DFT results

According to r2SCAN meta-GGA, Hg1 O12 Pu3 Tl4 in Im-3m, cubic has an effective density of states for holes at T = 300 K of 4.1e+19 per cm³, a ΔE to next VB (same spin) of 0.21 eV and an energy spacing ΔE between the α- and β-spin valence-band tops of 0.79 eV. At the r²SCAN+U level, Fe4 Mo1 O15 Sr5 in C2/m, monoclinic shows an effective density of states for holes at T = 300 K of 7e+19 per cm³, a ΔE to next VB (same spin) of 0.11 eV and an energy spacing ΔE between the α- and β-spin valence-band tops of 0.34 eV. At the r²SCAN+rVV10 level, C10H18Cl3EuN2O5 in P-1, triclinic shows an effective density of states for holes at T = 300 K of 5.6e+20 per cm³, a ΔE to next VB (same spin) of 0.01 eV and an energy spacing ΔE between the α- and β-spin valence-band tops of 0.01 eV. At the r²SCAN+U level, CeIn2GaI6 in R3 shows an effective density of states for holes at T = 300 K of 2.4e+19 per cm³, a ΔE to next VB (same spin) of 0.17 eV and an energy spacing ΔE between the α- and β-spin valence-band tops of 0.01 eV. At the r²SCAN+U level, Mg2 Mn3 O8 in P63mc, hexagonal shows an effective density of states for holes at T = 300 K of 2.3e+20 per cm³, a ΔE to next VB (same spin) of 0.00 eV and an energy spacing ΔE between the α- and β-spin valence-band tops of 0.35 eV. At the r²SCAN+rVV10 level, Br4 Cs2 I2 Nb1 in I4/mmm, tetragonal shows an effective density of states for holes at T = 300 K of 2.5e+19 per cm³, a ΔE to next VB (same spin) of 1.77 eV and an energy spacing ΔE between the α- and β-spin valence-band tops of 1.28 eV. At the r²SCAN+U level, Rb2CuCoCl6 in C2/m shows an effective density of states for holes at T = 300 K of 3.7e+19 per cm³, a ΔE to next VB (same spin) of 0.45 eV and an energy spacing ΔE between the α- and β-spin valence-band tops of 0.38 eV. According to r²SCAN+U+rVV10, Br6 Mo1 Rb1 Tl1 in P-31c, trigonal has an effective density of states for holes at T = 300 K of 1.1e+21 per cm³, a ΔE to next VB (same spin) of 0.00 eV and an energy spacing ΔE between the α- and β-spin valence-band tops of 0.67 eV. At the r²SCAN+U+rVV10 level, Br6 K2 Mn1 V1 in P21/c, monoclinic shows an effective density of states for holes at T = 300 K of 2.3e+20 per cm³, a ΔE to next VB (same spin) of 0.00 eV and an energy spacing ΔE between the α- and β-spin valence-band tops of 1.46 eV. At the r2SCAN meta-GGA level, Lu1 Np1 O4 in P4/mmm, tetragonal shows an effective density of states for holes at T = 300 K of 2.9e+20 per cm³, a ΔE to next VB (same spin) of 0.00 eV and an energy spacing ΔE between the α- and β-spin valence-band tops of 0.62 eV. At the r²SCAN+U+rVV10 level, Ag1 Br4 Co1 Tl1 in I-4, tetragonal shows an effective density of states for holes at T = 300 K of 9.1e+19 per cm³, a ΔE to next VB (same spin) of 0.02 eV and an energy spacing ΔE between the α- and β-spin valence-band tops of 0.07 eV. According to r²SCAN+U+rVV10, Cl8 Cr1 Tl2 U1 in P-1, triclinic has an effective density of states for holes at T = 300 K of 8.5e+20 per cm³, a ΔE to next VB (same spin) of 0.13 eV and an energy spacing ΔE between the α- and β-spin valence-band tops of 1.27 eV. At the r2SCAN meta-GGA level, Ce1 Cu1 O1 Te1 in P21/m, monoclinic shows an effective density of states for holes at T = 300 K of 2.4e+20 per cm³, a ΔE to next VB (same spin) of 0.03 eV and an energy spacing ΔE between the α- and β-spin valence-band tops of 0.54 eV. According to r²SCAN+U, F8 Mn3 Tl2 in C2/m, monoclinic has an effective density of states for holes at T = 300 K of 3.3e+20 per cm³, a ΔE to next VB (same spin) of 0.12 eV and an energy spacing ΔE between the α- and β-spin valence-band tops of 1.63 eV. According to r²SCAN+U, Cr2 Ni1 O6 Ti1 in R3, rhombohedral has an effective density of states for holes at T = 300 K of 1.3e+21 per cm³, a ΔE to next VB (same spin) of 0.01 eV and an energy spacing ΔE between the α- and β-spin valence-band tops of 0.67 eV. According to r²SCAN+U+rVV10, Cl8 Ge2 Rb1 V1 in P-1, triclinic has an effective density of states for holes at T = 300 K of 9.1e+19 per cm³, a ΔE to next VB (same spin) of 0.16 eV and an energy spacing ΔE between the α- and β-spin valence-band tops of 0.44 eV. At the r²SCAN+rVV10 level, Cs4 Fe1 Se4 in P42/nmc, tetragonal shows an effective density of states for holes at T = 300 K of 2.1e+20 per cm³, a ΔE to next VB (same spin) of 0.00 eV and an energy spacing ΔE between the α- and β-spin valence-band tops of 0.17 eV. At the r²SCAN+rVV10 level, C16H28Cl6MnN4 in P-1, triclinic shows an effective density of states for holes at T = 300 K of 5.4e+20 per cm³, a ΔE to next VB (same spin) of 0.22 eV and an energy spacing ΔE between the α- and β-spin valence-band tops of 1.47 eV. According to r²SCAN+rVV10, C3HF6KO4S2 in C2/c, monoclinic has an effective density of states for holes at T = 300 K of 2.2e+21 per cm³ and an energy separation between the two highest valence bands of 0.00 eV. At the r²SCAN+rVV10 level, Cl6 Np1 Tl3 in P21/c, monoclinic shows an effective density of states for holes at T = 300 K of 6.8e+20 per cm³, a ΔE to next VB (same spin) of 0.00 eV and an energy spacing ΔE between the α- and β-spin valence-band tops of 2.14 eV. At the r2SCAN meta-GGA level, Ba1 Eu2 O10 Si3 in P21/m, monoclinic shows an effective density of states for holes at T = 300 K of 6.5e+20 per cm³, a ΔE to next VB (same spin) of 0.00 eV and an energy spacing ΔE between the α- and β-spin valence-band tops of 0.47 eV. At the r²SCAN+rVV10 level, C14H8CuF4N4O4 in P-1, triclinic shows an effective density of states for holes at T = 300 K of 6.8e+20 per cm³, a ΔE to next VB (same spin) of 0.27 eV and an energy spacing ΔE between the α- and β-spin valence-band tops of 0.34 eV. At the r²SCAN+U level, Mn1 O4 S1 in P-1, triclinic shows an effective density of states for holes at T = 300 K of 1.3e+20 per cm³, a ΔE to next VB (same spin) of 0.57 eV and an energy spacing ΔE between the α- and β-spin valence-band tops of 0.33 eV. At the r²SCAN+U level, Ag3 F7 Fe1 in Cm, monoclinic shows an effective density of states for holes at T = 300 K of 4.3e+20 per cm³, a ΔE to next VB (same spin) of 0.34 eV and an energy spacing ΔE between the α- and β-spin valence-band tops of 0.31 eV.